Computed values

r2SCAN gives Al8Cr4Sm (I4/mmm, #139) a modulus of rigidity (G) of 86 GPa and an elastic modulus of 199 GPa.